Relaxed structures from a DFT study of interstitial Ti at the 30° Shockley partial in Ge (Fd-3m)

They can include metastable forms and reference structures, such as a clean host or a free molecule. Learned potentials proposed many of the starting structures, and made any amorphous part.

The defect in the perfect supercell (Ge576Ti, charge +1, net moment 3 μB), relaxed in r2SCAN:
577
Lattice="20.8635 -19.6703 0 20.8635 19.6703 0 0 0 16.0607" pbc="T T T"
Ge 20.863 -17.209 0.001
Ge 23.182 -16.392 0.001
Ge 16.227 -13.93 0
Ge 23.179 -13.934 0
Ge 18.545 -13.112 0
Ge 25.497 -13.115 0.002
Ge 11.591 -10.653 0
Ge 18.544 -10.654 0
Ge 25.486 -10.656 0.004
Ge 13.909 -9.834 0
Ge 20.861 -9.835 0
Ge 27.8 -9.825 0.022
Ge 13.909 -7.376 0
Ge 20.861 -7.377 0
Ge 27.807 -7.368 0.003
Ge 9.274 -6.556 0
Ge 16.227 -6.558 0
Ge 23.178 -6.556 0
Ge 30.124 -6.545 0.019
Ge 9.274 -4.098 0
Ge 16.227 -4.1 0
Ge 23.179 -4.098 0
Ge 30.126 -4.087 0.003
Ge 37.1 -4.087 0.006
Ge 4.639 -3.278 0
Ge 11.592 -3.28 0
Ge 18.545 -3.281 0
Ge 25.496 -3.275 0.001
Ge 32.44 -3.261 0.022
Ge 4.636 -0.82 0
Ge 11.592 -0.822 0
Ge 18.547 -0.823 0
Ge 25.498 -0.817 0
Ge 32.452 -0.802 0.004
Ge 39.412 -0.813 0.001
Ge 0.003 0.003 0
Ge 6.955 -0.003 0
Ge 13.91 -0.005 0
Ge 20.864 -0.002 0
Ge 27.815 0.004 0
Ge 34.774 0.006 0.002
Ge 6.952 2.455 0.001
Ge 13.911 2.453 0.001
Ge 20.866 2.457 0
Ge 27.818 2.462 0
Ge 34.773 2.465 0
Ge 9.271 3.269 0.001
Ge 16.231 3.268 0
Ge 23.183 3.278 0
Ge 30.135 3.283 0
Ge 37.091 3.282 0.001
Ge 9.269 5.727 0.006
Ge 16.238 5.726 -0.001
Ge 23.185 5.736 0
Ge 30.136 5.741 0
Ge 11.591 6.532 -0.001
Ge 18.552 6.553 -0.001
Ge 25.502 6.558 0
Ge 32.454 6.56 0
Ge 11.569 8.983 0.04
Ge 18.56 9.011 -0.001
Ge 25.503 9.016 0
Ge 20.875 9.837 0
Ge 27.82 9.837 0
Ge 13.935 12.33 0.04
Ge 20.87 12.295 0.001
Ge 27.82 12.295 0
Ge 16.253 13.125 -0.001
Ge 23.187 13.115 0
Ge 23.185 15.573 0
Ge 18.555 16.399 0.001
Ge 13.964 9.799 0.092
Ge 19.704 -16.39 2.008
Ge 19.703 -13.932 2.008
Ge 26.656 -13.936 2.009
Ge 15.068 -13.111 2.008
Ge 22.021 -13.114 2.008
Ge 15.067 -10.653 2.007
Ge 22.016 -10.656 2.009
Ge 28.97 -10.659 2.016
Ge 10.433 -9.834 2.007
Ge 17.385 -9.835 2.007
Ge 24.332 -9.834 2.012
Ge 31.282 -9.825 2.025
Ge 10.432 -7.376 2.007
Ge 17.385 -7.377 2.007
Ge 24.334 -7.376 2.009
Ge 31.29 -7.371 2.015
Ge 12.75 -6.557 2.007
Ge 19.703 -6.558 2.008
Ge 26.65 -6.552 2.013
Ge 33.601 -6.544 2.025
Ge 5.797 -4.098 2.008
Ge 12.75 -4.099 2.007
Ge 19.704 -4.1 2.007
Ge 26.653 -4.094 2.009
Ge 33.615 -4.086 2.016
Ge 8.115 -3.279 2.008
Ge 15.068 -3.281 2.008
Ge 22.02 -3.278 2.008
Ge 28.97 -3.27 2.013
Ge 35.934 -3.271 2.011
Ge 1.161 -0.818 2.008
Ge 8.114 -0.821 2.008
Ge 15.069 -0.823 2.008
Ge 22.023 -0.82 2.007
Ge 28.974 -0.813 2.009
Ge 35.933 -0.813 2.009
Ge 3.479 0.001 2.008
Ge 10.432 -0.005 2.008
Ge 17.387 -0.005 2.008
Ge 24.339 0.001 2.008
Ge 31.291 0.01 2.012
Ge 38.252 0.004 2.008
Ge 3.476 2.458 2.008
Ge 10.431 2.452 2.009
Ge 17.39 2.453 2.009
Ge 24.342 2.459 2.007
Ge 31.294 2.467 2.009
Ge 38.249 2.462 2.008
Ge 5.795 3.276 2.008
Ge 12.75 3.268 2.009
Ge 19.707 3.275 2.007
Ge 26.659 3.281 2.008
Ge 33.613 3.283 2.008
Ge 12.747 5.726 2.013
Ge 19.71 5.734 2.008
Ge 26.66 5.739 2.007
Ge 33.613 5.741 2.008
Ge 15.071 6.526 2.01
Ge 8.111 6.553 2.011
Ge 22.026 6.556 2.007
Ge 28.978 6.56 2.007
Ge 22.029 9.014 2.009
Ge 28.979 9.017 2.007
Ge 17.417 9.844 2.009
Ge 24.346 9.836 2.008
Ge 17.397 12.302 2.013
Ge 24.344 12.294 2.008
Ge 19.716 13.119 2.009
Ge 26.662 13.115 2.008
Ge 19.711 15.577 2.009
Ge 22.028 16.395 2.008
Ge 15.117 8.982 2.081
Ge 20.863 -17.21 4.015
Ge 23.181 -16.392 4.016
Ge 16.226 -13.931 4.015
Ge 23.179 -13.934 4.015
Ge 18.544 -13.112 4.015
Ge 25.497 -13.114 4.016
Ge 11.591 -10.653 4.015
Ge 18.542 -10.655 4.016
Ge 25.493 -10.656 4.017
Ge 13.908 -9.834 4.015
Ge 20.859 -9.835 4.016
Ge 27.809 -9.833 4.019
Ge 13.909 -7.376 4.015
Ge 20.86 -7.377 4.016
Ge 27.813 -7.375 4.016
Ge 9.274 -6.557 4.015
Ge 16.226 -6.558 4.015
Ge 23.177 -6.556 4.016
Ge 30.129 -6.55 4.02
Ge 9.274 -4.099 4.015
Ge 16.227 -4.1 4.015
Ge 23.179 -4.098 4.016
Ge 30.133 -4.092 4.016
Ge 37.094 -4.092 4.017
Ge 4.639 -3.277 4.015
Ge 11.592 -3.281 4.015
Ge 18.545 -3.281 4.015
Ge 25.495 -3.275 4.017
Ge 32.45 -3.268 4.019
Ge 4.637 -0.819 4.015
Ge 11.592 -0.823 4.016
Ge 18.547 -0.824 4.015
Ge 25.498 -0.817 4.015
Ge 32.453 -0.811 4.017
Ge 39.41 -0.816 4.016
Ge 0.002 0.002 4.016
Ge 6.955 -0.001 4.015
Ge 13.91 -0.005 4.016
Ge 20.864 -0.002 4.015
Ge 27.815 0.005 4.016
Ge 34.772 0.006 4.016
Ge 6.954 2.457 4.016
Ge 13.911 2.453 4.017
Ge 20.866 2.456 4.015
Ge 27.818 2.463 4.016
Ge 34.772 2.464 4.015
Ge 9.272 3.275 4.016
Ge 16.23 3.268 4.017
Ge 23.183 3.278 4.015
Ge 30.134 3.284 4.016
Ge 37.09 3.282 4.016
Ge 9.27 5.733 4.017
Ge 16.235 5.725 4.022
Ge 23.185 5.736 4.015
Ge 30.136 5.741 4.016
Ge 11.588 6.553 4.017
Ge 18.55 6.554 4.015
Ge 25.502 6.558 4.015
Ge 32.454 6.559 4.015
Ge 11.586 9.011 4.021
Ge 18.559 9.013 4.022
Ge 25.504 9.016 4.015
Ge 13.897 9.845 4.032
Ge 20.875 9.837 4.017
Ge 27.821 9.837 4.015
Ge 13.913 12.303 4.021
Ge 20.87 12.295 4.017
Ge 27.82 12.295 4.015
Ge 16.231 13.12 4.017
Ge 23.187 13.115 4.016
Ge 23.185 15.574 4.016
Ge 18.549 16.396 4.016
Ge 19.704 -16.39 6.023
Ge 19.703 -13.932 6.023
Ge 26.656 -13.935 6.023
Ge 15.067 -13.111 6.023
Ge 22.02 -13.114 6.023
Ge 15.066 -10.653 6.023
Ge 22.018 -10.656 6.023
Ge 28.971 -10.656 6.022
Ge 10.433 -9.834 6.023
Ge 17.384 -9.835 6.023
Ge 24.334 -9.834 6.023
Ge 31.287 -9.832 6.022
Ge 10.432 -7.376 6.023
Ge 17.384 -7.377 6.023
Ge 24.337 -7.376 6.023
Ge 31.294 -7.374 6.022
Ge 12.75 -6.558 6.023
Ge 19.702 -6.558 6.023
Ge 26.653 -6.554 6.023
Ge 33.609 -6.547 6.022
Ge 5.798 -4.098 6.023
Ge 12.751 -4.1 6.023
Ge 19.703 -4.1 6.023
Ge 26.656 -4.096 6.023
Ge 33.613 -4.089 6.023
Ge 8.115 -3.279 6.023
Ge 15.068 -3.282 6.023
Ge 22.02 -3.278 6.023
Ge 28.972 -3.273 6.023
Ge 35.932 -3.272 6.023
Ge 1.16 -0.818 6.023
Ge 8.114 -0.821 6.023
Ge 15.07 -0.824 6.023
Ge 22.022 -0.82 6.023
Ge 28.975 -0.815 6.023
Ge 35.933 -0.814 6.023
Ge 3.478 0 6.023
Ge 10.432 -0.003 6.023
Ge 17.388 -0.007 6.023
Ge 24.339 0.002 6.023
Ge 31.292 0.007 6.023
Ge 38.251 0.004 6.023
Ge 17.392 2.45 6.023
Ge 3.476 2.458 6.023
Ge 10.432 2.455 6.023
Ge 24.341 2.459 6.023
Ge 31.294 2.465 6.023
Ge 38.249 2.462 6.023
Ge 5.794 3.277 6.023
Ge 12.75 3.273 6.023
Ge 19.707 3.275 6.022
Ge 26.658 3.281 6.023
Ge 33.613 3.282 6.023
Ge 12.75 5.732 6.022
Ge 19.709 5.734 6.022
Ge 26.66 5.739 6.023
Ge 33.613 5.74 6.023
Ge 8.11 6.556 6.023
Ge 15.067 6.552 6.022
Ge 22.026 6.556 6.022
Ge 28.977 6.56 6.023
Ge 15.075 9.012 6.022
Ge 22.032 9.014 6.022
Ge 28.979 9.018 6.023
Ge 17.391 9.839 6.022
Ge 24.348 9.836 6.023
Ge 17.392 12.297 6.022
Ge 24.346 12.294 6.023
Ge 19.71 13.117 6.023
Ge 26.662 13.115 6.023
Ge 19.708 15.575 6.023
Ge 22.026 16.394 6.023
Ge 20.863 -17.21 8.03
Ge 23.181 -16.392 8.03
Ge 16.226 -13.931 8.03
Ge 23.179 -13.934 8.03
Ge 18.544 -13.112 8.03
Ge 25.497 -13.114 8.029
Ge 11.591 -10.653 8.03
Ge 18.542 -10.655 8.03
Ge 25.493 -10.656 8.029
Ge 13.909 -9.834 8.031
Ge 20.859 -9.835 8.03
Ge 27.809 -9.833 8.026
Ge 13.909 -7.376 8.03
Ge 20.86 -7.377 8.03
Ge 27.813 -7.375 8.029
Ge 9.274 -6.556 8.03
Ge 16.226 -6.558 8.031
Ge 23.177 -6.556 8.029
Ge 30.129 -6.55 8.024
Ge 9.274 -4.099 8.03
Ge 16.227 -4.1 8.03
Ge 23.179 -4.098 8.03
Ge 30.133 -4.092 8.029
Ge 37.095 -4.092 8.028
Ge 4.639 -3.277 8.03
Ge 11.592 -3.28 8.03
Ge 18.545 -3.281 8.031
Ge 25.495 -3.275 8.029
Ge 32.45 -3.268 8.026
Ge 4.637 -0.819 8.03
Ge 11.592 -0.823 8.03
Ge 18.547 -0.824 8.03
Ge 25.498 -0.817 8.03
Ge 32.453 -0.811 8.029
Ge 39.41 -0.816 8.03
Ge 0.002 0.002 8.03
Ge 6.955 -0.001 8.03
Ge 13.91 -0.005 8.03
Ge 20.864 -0.001 8.03
Ge 27.815 0.005 8.029
Ge 34.772 0.006 8.029
Ge 6.954 2.457 8.03
Ge 13.911 2.452 8.028
Ge 20.866 2.457 8.03
Ge 27.818 2.462 8.03
Ge 34.772 2.464 8.03
Ge 9.272 3.275 8.03
Ge 16.23 3.268 8.028
Ge 23.183 3.278 8.03
Ge 30.134 3.284 8.03
Ge 37.09 3.282 8.03
Ge 9.271 5.733 8.028
Ge 16.235 5.726 8.023
Ge 23.185 5.736 8.03
Ge 30.136 5.741 8.03
Ge 11.588 6.553 8.028
Ge 18.55 6.554 8.03
Ge 25.502 6.558 8.03
Ge 32.454 6.559 8.03
Ge 11.585 9.011 8.024
Ge 18.559 9.013 8.023
Ge 25.504 9.016 8.03
Ge 13.897 9.845 8.011
Ge 20.875 9.837 8.028
Ge 27.821 9.837 8.031
Ge 13.913 12.303 8.024
Ge 20.87 12.295 8.028
Ge 27.82 12.295 8.03
Ge 16.231 13.12 8.028
Ge 23.187 13.116 8.03
Ge 23.185 15.574 8.03
Ge 18.549 16.396 8.03
Ge 19.704 -16.39 10.037
Ge 19.703 -13.932 10.038
Ge 26.656 -13.936 10.036
Ge 15.068 -13.111 10.038
Ge 22.021 -13.114 10.037
Ge 15.067 -10.653 10.038
Ge 22.016 -10.656 10.037
Ge 28.97 -10.659 10.029
Ge 10.433 -9.834 10.038
Ge 17.385 -9.835 10.038
Ge 24.332 -9.834 10.034
Ge 31.282 -9.825 10.02
Ge 10.432 -7.376 10.038
Ge 17.385 -7.377 10.038
Ge 24.334 -7.376 10.037
Ge 31.29 -7.371 10.029
Ge 12.75 -6.557 10.038
Ge 19.703 -6.558 10.038
Ge 26.65 -6.552 10.033
Ge 33.601 -6.545 10.02
Ge 5.797 -4.098 10.038
Ge 12.75 -4.099 10.038
Ge 19.704 -4.1 10.038
Ge 26.653 -4.094 10.036
Ge 33.616 -4.087 10.029
Ge 8.115 -3.279 10.038
Ge 15.068 -3.281 10.038
Ge 22.02 -3.279 10.038
Ge 28.97 -3.27 10.033
Ge 35.934 -3.271 10.034
Ge 1.161 -0.817 10.037
Ge 8.114 -0.822 10.037
Ge 15.069 -0.823 10.038
Ge 22.023 -0.82 10.038
Ge 28.974 -0.813 10.037
Ge 35.933 -0.813 10.036
Ge 3.479 0.001 10.037
Ge 10.432 -0.005 10.037
Ge 17.388 -0.005 10.037
Ge 24.34 0.001 10.038
Ge 31.291 0.01 10.034
Ge 38.252 0.004 10.037
Ge 3.476 2.458 10.037
Ge 10.431 2.452 10.036
Ge 17.39 2.453 10.036
Ge 24.342 2.459 10.038
Ge 31.294 2.467 10.037
Ge 38.249 2.462 10.037
Ge 5.795 3.276 10.037
Ge 12.75 3.267 10.036
Ge 19.707 3.275 10.038
Ge 26.659 3.281 10.038
Ge 33.613 3.283 10.037
Ge 12.748 5.725 10.031
Ge 19.709 5.734 10.037
Ge 26.66 5.739 10.038
Ge 33.613 5.741 10.038
Ge 15.071 6.526 10.035
Ge 8.11 6.553 10.034
Ge 22.026 6.556 10.038
Ge 28.978 6.56 10.038
Ge 15.116 8.983 9.963
Ge 22.03 9.014 10.036
Ge 28.979 9.017 10.038
Ge 17.418 9.844 10.035
Ge 24.346 9.836 10.037
Ge 17.398 12.302 10.031
Ge 24.344 12.294 10.037
Ge 19.716 13.119 10.036
Ge 26.661 13.115 10.038
Ge 19.711 15.577 10.036
Ge 22.028 16.395 10.037
Ge 20.863 -17.209 12.045
Ge 23.182 -16.392 12.045
Ge 16.227 -13.93 12.045
Ge 23.179 -13.934 12.045
Ge 18.545 -13.112 12.046
Ge 25.498 -13.115 12.043
Ge 11.591 -10.653 12.046
Ge 18.544 -10.654 12.046
Ge 25.486 -10.656 12.042
Ge 13.909 -9.834 12.046
Ge 20.861 -9.835 12.046
Ge 27.8 -9.825 12.023
Ge 13.909 -7.376 12.046
Ge 20.861 -7.377 12.046
Ge 27.807 -7.368 12.042
Ge 9.274 -6.556 12.046
Ge 16.227 -6.558 12.046
Ge 23.178 -6.556 12.045
Ge 30.124 -6.545 12.025
Ge 9.274 -4.098 12.045
Ge 16.227 -4.1 12.046
Ge 23.179 -4.098 12.045
Ge 30.126 -4.088 12.042
Ge 37.1 -4.087 12.039
Ge 4.639 -3.278 12.046
Ge 11.592 -3.28 12.046
Ge 18.545 -3.281 12.045
Ge 25.496 -3.275 12.045
Ge 32.44 -3.261 12.023
Ge 4.636 -0.82 12.045
Ge 11.592 -0.822 12.045
Ge 18.547 -0.823 12.045
Ge 25.498 -0.817 12.045
Ge 32.452 -0.803 12.041
Ge 39.412 -0.813 12.044
Ge 0.003 0.003 12.045
Ge 6.955 -0.003 12.045
Ge 13.91 -0.005 12.045
Ge 20.864 -0.001 12.045
Ge 27.815 0.004 12.045
Ge 34.774 0.006 12.043
Ge 6.952 2.455 12.044
Ge 13.912 2.453 12.044
Ge 20.866 2.457 12.045
Ge 27.818 2.462 12.046
Ge 34.773 2.465 12.045
Ge 9.271 3.269 12.044
Ge 16.231 3.268 12.045
Ge 23.183 3.278 12.045
Ge 30.135 3.283 12.046
Ge 37.091 3.282 12.045
Ge 9.268 5.726 12.039
Ge 16.237 5.726 12.046
Ge 23.185 5.736 12.045
Ge 30.136 5.741 12.046
Ge 11.591 6.532 12.046
Ge 18.552 6.553 12.046
Ge 25.502 6.558 12.045
Ge 32.454 6.56 12.046
Ge 11.57 8.982 12.004
Ge 18.56 9.011 12.045
Ge 25.504 9.016 12.045
Ge 13.964 9.799 11.951
Ge 20.875 9.837 12.045
Ge 27.82 9.837 12.045
Ge 13.936 12.329 12.004
Ge 20.87 12.295 12.044
Ge 27.82 12.295 12.046
Ge 16.253 13.125 12.046
Ge 23.187 13.115 12.045
Ge 23.185 15.573 12.045
Ge 18.555 16.399 12.044
Ge 19.706 -16.389 14.053
Ge 19.704 -13.931 14.053
Ge 26.648 -13.942 14.053
Ge 15.068 -13.111 14.053
Ge 22.022 -13.113 14.053
Ge 15.067 -10.653 14.053
Ge 22.02 -10.655 14.053
Ge 28.888 -10.686 14.053
Ge 31.189 -9.871 14.053
Ge 10.432 -9.834 14.053
Ge 17.385 -9.835 14.053
Ge 24.337 -9.833 14.053
Ge 10.432 -7.376 14.053
Ge 17.385 -7.377 14.053
Ge 24.336 -7.375 14.053
Ge 31.249 -7.341 14.053
Ge 12.75 -6.557 14.053
Ge 19.703 -6.558 14.053
Ge 26.653 -6.552 14.053
Ge 33.614 -6.439 14.053
Ge 5.797 -4.097 14.053
Ge 12.75 -4.099 14.053
Ge 19.704 -4.1 14.053
Ge 26.654 -4.094 14.053
Ge 33.614 -3.999 14.053
Ge 8.115 -3.279 14.053
Ge 15.068 -3.281 14.053
Ge 22.02 -3.278 14.053
Ge 28.971 -3.272 14.053
Ge 35.959 -3.261 14.053
Ge 1.16 -0.819 14.053
Ge 8.114 -0.821 14.053
Ge 15.069 -0.823 14.053
Ge 22.023 -0.82 14.053
Ge 28.974 -0.814 14.053
Ge 35.937 -0.803 14.053
Ge 3.478 -0.002 14.053
Ge 10.432 -0.004 14.053
Ge 17.388 -0.006 14.053
Ge 24.339 0.001 14.053
Ge 31.292 0.006 14.053
Ge 38.257 0.009 14.053
Ge 3.474 2.456 14.053
Ge 10.431 2.454 14.053
Ge 17.391 2.452 14.053
Ge 24.342 2.459 14.053
Ge 31.295 2.465 14.053
Ge 38.251 2.466 14.053
Ge 5.792 3.271 14.053
Ge 12.75 3.267 14.053
Ge 19.707 3.275 14.053
Ge 26.659 3.281 14.053
Ge 33.613 3.282 14.053
Ge 12.751 5.724 14.053
Ge 19.711 5.733 14.053
Ge 26.66 5.739 14.053
Ge 33.613 5.74 14.053
Ge 8.11 6.527 14.053
Ge 15.069 6.532 14.053
Ge 22.027 6.556 14.053
Ge 28.978 6.56 14.053
Ge 15.116 8.983 14.052
Ge 22.031 9.014 14.053
Ge 28.978 9.018 14.053
Ge 17.411 9.845 14.053
Ge 24.347 9.837 14.053
Ti 12.752 10.658 14.052
Ge 17.4 12.299 14.053
Ge 24.345 12.295 14.053
Ge 19.717 13.119 14.053
Ge 26.662 13.115 14.053
Ge 19.709 15.576 14.053
Ge 22.027 16.394 14.053
